First-principles data

r2SCAN run on CsFeSe2 in C2/c, (111) surface finished: surface energy = 0.28 J/m^2
r2SCAN run on Ir2WO6 in Pna2_1, (100) slab finished: surface energy = 1.83 J/m^2
r2SCAN run on Y4N2SeS2 in C2/m, (101) surface finished: surface energy = 0.92 J/m^2
r2SCAN+rVV10 run on ordered Hg0.2Cd0.8S in I-4, (130) slab finished: surface energy = 0.65 J/m^2